crystal  space group  case  method  d_min(As–Se), q = 0 [Å]  As dopant offset from the lattice site at q = 0 [Å]  d_min(As–Zn), q = -1 [Å]  As dopant offset from the lattice site at q = -1 [Å]
cubic Zn7MgSe8  No. 216  As_Mg, alloy with ordered site occupancies  DD-RSH-CAM  2.56  0.79  2.54  0.85